Calculated properties

rutile SnO2 (P42/mnm), vacancy of Sn, charge -3, spin 1/2, about C1 symmetry, nucleus: Sn with 6 O at 2.04 to 2.08 Å, 3.97 Å from the atom with the most spin by DFT-HSE06 (remark: the isotropic part lacks core polarization) -> smallest-magnitude ¹¹⁹Sn A-tensor principal component 20.3 MHz, ¹¹⁹Sn hyperfine A-tensor eigenvalue with the second-largest absolute value 21.1 MHz, largest-magnitude principal value of the ¹¹⁹Sn hyperfine tensor 21.4 MHz